We ran HSE06 on C on O's site next to Mg on Al's site in α-Al2O3 (R-3c) (charge -1, spin 1, about C1 symmetry) (remark: such values missed their lab check; not corrected for spin contamination; values under 150 MHz may be the supercell's) and found that its ZFS parameter D (spin-spin only) is 21901 MHz and its unsigned ZFS E value (electron spin dipolar term only) is 133 MHz. We ran PBEsol on HSE06 geometries on C on Si's site next to Mg on Si's site in 4H-SiC (P63mc) (4H polytype, charge 0, spin 1, on the hexagonal site of Si and the quasi-cubic site of Si, about C1 symmetry) (remark: such values missed their lab check; the ground state is unsure; not corrected for spin contamination) and found that its ZFS parameter D (spin-spin only) is 1165 MHz and its unsigned ZFS E value (electron spin dipolar term only) is 221 MHz.